Computed values

When InZrSe2 (space group P-3m1) is calculated with r2SCAN+rVV10, the mean atoms-in-molecules (AIM) charge on In is 0.49 e, the mean atoms-in-molecules (AIM) charge on Zr is 1.86 e and the mean atoms-in-molecules (AIM) charge on Se is -1.17 e.
When La8CoAg2 (space group No. 12) is calculated with r2SCAN, the mean atoms-in-molecules (AIM) charge on La is 0.58 e, the mean atoms-in-molecules (AIM) charge on Co is -1.55 e and the mean atoms-in-molecules (AIM) charge on Ag is -1.54 e.